crystal; symmetry; case; functional; remark; result
H_i defect in amorphous In-Si oxide, cation ratio In:Si = 5:1; -; 155-atom supercell, sample 4; HSE06 (relaxed in HSE06) + transition-state theory with r2SCAN prefactors; "a learned potential made the glass; the activation energy is too high, to judge by measurements on In-Ga-Zn oxides"; "log10 of the defect's diffusivity in cm²/s (charge +1, at 100 °C) -19.5; log10 of the defect's diffusivity in cm²/s (charge +1, at 200 °C) -15.6; log10 of the defect's diffusivity in cm²/s (charge +1, at 300 °C) -13.1; log10 of the defect's diffusivity in cm²/s (charge +1, at 400 °C) -11.3"
amorphous SiO2 surface with 1.4 free OH/nm²; -; "etch step (*O)2Si(OH)2 + H2O(g) → (*O)Si(OH)3 + *OH (H2O breaking the Si-O back bond, with a neighbouring group of the surface as the proton's relay; once the site has reacted with 1 H2O), at the silicon atom originally bound to oxygen at 1.61, 1.63, 1.63 and 1.64 Å, with the 1.63 Å bond being cleaved, 1.45 nm² slab model"; rev-vdW-DF2//r2SCAN+rVV10; "r2SCAN+rVV10 missed its lab check on barriers; a higher saddle may lie on the way; one patch of a glass that a learned potential made; one site of one small amorphous model; other bonds change too; the saddle covers only a later part of the step; the surface is metastable, as it has a lower form"; "activation barrier (from the adsorbed state) 2.06 eV; transition-state energy (relative to the separated reactants) 1.40 eV"
the reaction RhCl(CO)2* → RhCl(CO)* + CO* on Rh(211) precovered with 7.5 O per nm²; -; 1.07 nm² cell; optB88-vdW//rev-vdW-DF2; "the same calculation in rev-vdW-DF2 missed its lab check on clean surfaces' barriers; the layer rearranges into a higher form than its reference, and a lower one may exist; the barrier may be too high, as the path starts above the reactants' lowest state"; activation barrier from the adsorbed reactant 0.57 eV
w-aluminum nitride; -; N_{i}–Sc_{Al} complex, charge +2, spin 1/2, about Cs symmetry, nucleus: N with 4 Al at 1.83 to 1.91 Å, 2.91 Å from the atom with the most spin, mean of 2 alike; HSE06 hybrid DFT; -; "principal ¹⁴N hyperfine value (smallest in size) 1.44 MHz; principal ¹⁴N hyperfine value (middle in size) 1.46 MHz; principal ¹⁴N hyperfine value (largest in size) 3.44 MHz; core-polarization part of the isotropic ¹⁴N hyperfine coupling -0.49 MHz"
dimolybdenum carbide; Pbcn; F_{i}, another low-energy site, F with 6 Mo and 5 C neighbors, 1.87 Å from the nearest ideal Mo lattice position; r2SCAN meta-GGA; rough, from a coarse k-mesh; relaxation volume 7.8 Å³
substitutional W (on Si sites) at the Σ9 (221)[1-10] symmetric tilt grain boundary of cubic fluorite CoSi2; -; on the most open Si site of the GB, 1 solute/1.27 nm²; r2SCAN meta-GGA; not checked against measurements; segregation energy from a substitutional site in bulk CoSi2 (negative if bound) -0.17 eV
aqueous cleavage of the Ge-O bond of GeH2(GeH3)-OH (a cluster model of germanium) by acid hydrolysis with H3O⁺; -; associative pathway, 3 additional explicit waters, etchant concentration 1 mol/L; ωB97M-V/C-PCM//B3LYP-D4; "this method missed its lab check; rough, as its top isn't a saddle"; "Gibbs energy barrier at 25 °C (largest rise from the reactants or any minimum reached first) 42.5 kJ/mol; log10 of the Eyring rate per bond in s⁻¹ (25 °C, 1 mol/L of etchant) 5.3"
cubic gallium phosphide; -; Te_{P}–Si_{Ga} complex, lowest-energy configuration for each charge state; r2SCAN meta-GGA; not checked against measurements; "lowest principal value of the elastic dipole (positive if it expands the crystal) (charge 0) 5.7 eV; middle principal value of the elastic dipole (positive if it expands the crystal) (charge 0) 5.7 eV; highest principal value of the elastic dipole (positive if it expands the crystal) (charge 0) 9.9 eV"